Simulation summary

| Formula | System | Theory | Remark | Result |
|---|---|---|---|---|
| bare AlN(10-10) | band of the symmetric N-C stretch of CH3 bonded to N (mixed with the rock of CH3 bonded to N; one mode per cell) at the reacting site after the step SiMe3(NMe2) → SiMe3* + NMe2*, 0.9 nm² cell | DFT (PBEsol) | not checked against measurements; the product may have lower forms | I$_{IR}$ per cell (E ⊥ surface) 11 km/mol |
| a-SiO$_2$ terminated by OH at an areal density of 4.1 nm⁻² | band of the rock of CH3 bonded to Si (mixed with the antisymmetric Si-C stretch of CH3 bonded to Si; the 3rd highest in wavenumber of 3 such; one mode per cell) at the reacting site before the step O-H* + O-SiMe2(NMe2)* → (O)2SiMe2* + HNMe2 (earlier: SiMe2(NMe2)2 binds at O-H and loses NMe2 as HNMe2), 1.5 nm² cell | DFT (PBEsol) | not checked against measurements; one small patch, and a learned potential made the glass | I$_{IR}$ per cell (E ⊥ surface) 0.3 km/mol |
| (0001) facet of hexagonal wurtzite ZnO hydroxylated to 5.6 bridging OH sites per nm² | band of the bend of OH bonded to Mo and Zn (the higher in wavenumber of 2 such; one mode per cell) at the reacting site after the step O-H* + MoO2Cl2 → O-MoO2Cl* + HCl, 1.1 nm² cell | rev-vdW-DF2 | not checked against measurements; the slab has an unscreened polarization field; the product may have lower forms | I$_{IR}$ per cell (E ⊥ surface) 13 km/mol |
| Si(100)-(2×1) with the dangling bond of each dimer atom saturated by H | band of the antisymmetric deformation of CH3 bonded to Si (6 modes per cell) at the reacting site after the step Si-H* + SiMe3(NMe2) → Si-SiMe3* + HNMe2, 1.2 nm² cell | r2SCAN+rVV10 | not checked against measurements; this method's intensities are noisy on Si and Ge, and weak ones by twofold or more; the product may have lower forms | I$_{IR}$ per cell (E ⊥ surface) 7.0 km/mol |
| β-Si$_3$N$_4$(0001) with NH$_2$ and NH coverages of 6.0 and 6.0 nm⁻² | band of the rock of NH2 bonded to Si (mixed with the bend of NH bonded to two Si; 7 modes per cell) at the reacting site before the step N-MoF5* + NH3 → N-MoF4(NH2)* + HF (earlier: MoF6 binds at N-H and loses F as HF; one surface proton had also moved), 1.5 nm² cell | DFT (PBEsol) | not checked against measurements; less sure, as it couples to atoms that were held | I$_{IR}$ per cell (E ⊥ surface) 21 km/mol |
| bare Ru(0001) | band of the antisymmetric Ru-N stretch of NH bonded to N and two Ru (mixed with the skeletal bend at NH bonded to N and two Ru; one mode per cell) at the reacting site after the step N2H4 → NHNH2* + H* (N2H4 dissociates at a bond to H), 1.0 nm² cell | r2SCAN+rVV10 | not checked against measurements; the product may have lower forms | I$_{IR}$ per cell (E ⊥ surface) 0.0 km/mol |
| hydroxylated ($\bar{1}$11)-oriented monoclinic HfO$_2$ surface with 2.3 × 10¹⁴ terminal and 2.3 × 10¹⁴ bridging OH per cm² | band of the bend of OH bonded to two Hf (the higher in wavenumber of 2 such; one mode per cell) at the reacting site after the step O-H* + SiMe2(NMe2)2 → O-SiMe2(NMe2)* + HNMe2, 1.3 nm² cell | rev-vdW-DF2 | not checked against measurements; the product may have lower forms | I$_{IR}$ per cell (E ⊥ surface) 0.7 km/mol |
| Ge(100)-(2×1) with the dangling bond of each dimer atom saturated by H | band of the wag of CH2 bonded to C and N (mixed with the umbrella of CH3 bonded to C; 3 modes per cell) at the reacting site after the step Ge-H* + Hf(NEtMe)4 → Ge-Hf(NEtMe)3* + HNEtMe, 1.3 nm² cell | rev-vdW-DF2 | not checked against measurements; the product may have lower forms | I$_{IR}$ per cell (E ⊥ surface) 11 km/mol |
| fluorinated α-Al2O3(0001), with 15.3 bridging F per nm² | band of the Al-F stretch of F bonded to two Al (mixed with the skeletal bend at Al bonded to three F and three O; motion of the slab's own bonds; 20 modes per cell), 1.4 nm² cell | DFT (PBEsol) | not checked against measurements; rough, from few k-points | sum of the two in-plane components of the infrared intensity per cell 2000 km/mol |
| (3 OH + H$_2$O)/GaN(0001) with one adsorbate atop every surface Ga | band of the scissor of OH2 bonded to Ga (the lower in wavenumber of 2 such; 2 modes per cell), 1.0 nm² cell | DFT (PBEsol) | not checked against measurements; the slab has an unscreened polarization field | I$_{IR}$ per cell (E ⊥ surface) 12 km/mol |
| Si0.5Ge0.5(100), with OH on each dimer's Si and H on its Ge, on alternate sides of the row | band of the bend of OH bonded to Si (mixed with the motion of the slab's own bonds; Si-O stretch of OH bonded to Si; 3 modes per cell), 1.2 nm² cell | rev-vdW-DF2 | not checked against measurements; one random arrangement of the alloy | I$_{IR}$ per cell (E ⊥ surface) 30 km/mol |
| clean (110) surface of molybdenum | band of the Ti-Cl stretch of Cl bonded to Mo and Ti (one mode per cell) at the reacting site after the step TiCl4 → TiCl3* + Cl*, 1.1 nm² cell | r2SCAN+rVV10 | not checked against measurements; the product may have lower forms | I$_{IR}$ per cell (E ⊥ surface) 2.9 km/mol |